Simulation summary

* TiSnSSe3, 2D form, uniaxially strained by -2% along a shortest lattice vector: PET-OMAD-S (machine-learned potential) (remark: without LO-TO splitting) highest-frequency Γ mode without LO–TO splitting 332 1/cm
* Mo4SeTe7 [No. 156]: DFT-HSE06 calculated band gap Eg 0.71 eV